- Si(100)-(2×1), with one H on each dimer atom, band of the Si-H stretch of SiH bonded to three Si (2 modes per cell) at the reacting site before the step Si-H* + HfI4 → Si-HfI3* + HI, 1.2 nm² cell: DFT-PBEsol (remark: not checked against measurements) IR band intensity per simulation cell (electric field along the surface normal) 28 km/mol
- hydroxylated α-cristobalite SiO₂(101) (single silanols, 4.9 OH/nm²), band of the rock of SiH2 bonded to I and O (mixed with the twist of SiH2 bonded to I and O; skeletal bend at SiH2 bonded to I and O; one mode per cell) at the reacting site before the step O-SiH2I* + H2O → O-SiH2(OH)* + HI (earlier: SiH2I2 binds at O-H and loses I as HI), 1.6 nm² surface cell: DFT-PBEsol (remark: not checked against measurements) IR band intensity per simulation cell (electric field along the surface normal) 2.5 km/mol